First-principles data

DFT (LDA) run on tetragonal intermetallic Nb2MoZn in P4/mmm, #123 finished: density of states within about 0.2 eV of the Fermi level = 0.513 states/eV per atom, mean Fermi velocity = 4.158 10⁵ m/s
DFT (LDA) run on tetragonal hafnium zirconium tin sulfide (HfZrSn2S8) in I-4m2, #119, (100) facet, 8.3 Å film finished: electron affinity = 5.6 eV
r2SCAN+D3(BJ)+SOC run on tetragonal titanium selenide (Ti5Se4) in I4/m, #87, Hf atom occupying a Ti lattice site (7-fold site), 1 in 15 finished: density of states within about 0.4 eV of the Fermi level = 0.733 states/eV per atom
r2SCAN+SOC run on orthorhombic intermetallic Ti7WCu8 in Amm2, #38, neutral Ti-site vacancy (site 5 of 5), 32-atom cell, from the pure elements (remark: doubtful: it includes the strain energy of another functional's geometry) finished: defect formation energy = 2.8 eV
DFT-r2SCAN run on SrPdCuGe2 in I-4m2, (100) surface, 4.3 Å film finished: work function = 3.5 eV
DFT-r2SCAN run on monoclinic Sc4Sr2SO7 in C2/m, #12 finished: density = 4.311 g/cm³, mean distance to the nearest neighbour = 2.177 Å, lattice constant a = 10.91 Å, lattice constant b = 3.288 Å, lattice constant c = 10.72 Å, β of the conventional cell = 91.82 °
DFT-HSE06 run on tetragonal Ni2YGeP in I4mm, #107, neutral Ge-site vacancy, 25-atom cell finished: density of states within about 0.4 eV of the Fermi level = 0.391 states/eV per atom
vdW-DF-cx run on Ti2Ni-type RhHf2 finished: density of states within about 0.4 eV of the Fermi level = 0.915 states/eV per atom
PET-OMat-S (machine-learned potential) run on tetragonal Ni2Pd2Pt4Fe11Mn in I4mm, #107 finished: volume = 13 Å³/atom
r2SCAN+rVV10 run on trigonal intermetallic CoNiCu6 in P3m1, #156 (remark: doubtful: it includes the strain energy of another functional's geometry) finished: energy of formation = 0.1 eV/atom
vdW-DF2 run on rhombohedral strontium indium chromium oxide (Sr3InCrO6) in R-3c, #167 (remark: not the ground state) finished: largest spin moment on one atom = 2.631 μB
PET-OMat-S (machine-learned potential) run on CeCu2In in Fm-3m, Au substituting for Cu, 1 in 16 finished: substitution energy = -0.7 eV
AM05 run on triclinic intermetallic Mg2Ag3PdAl4 in P1, #1 finished: theoretical band gap = 0.0 eV
DFT (LDA) run on monoclinic barium gallium silicide (Ba3Ga4Si2) in C2/m, #12, neutral Si self-interstitial, 27-atom cell finished: density of states within about 0.4 eV of the Fermi level = 0.457 states/eV per atom
DFT (LDA) run on tetragonal ZrO2 (zirconia) in P42/nmc, #137, Re atom occupying a Zr lattice site, 1 in 16 (remark: doubtful: it includes the strain energy of another functional's geometry) finished: substitution energy = 8.3 eV
BEEF-vdW run on Co2Ni4Al9 in R3 finished: volume = 14 Å³/atom